{"compound": "ordered GaSe0.75S0.25", "space_group": "P3m1", "system": "neutral selenium vacancy (site 2 of 3), 32-atom supercell at +2% equibiaxial strain parallel to (0001), pure elements as reservoirs", "method": "RPBE+D3", "remark": "doubtful: it includes the strain energy of another functional's geometry", "formation energy [eV]": 2.95}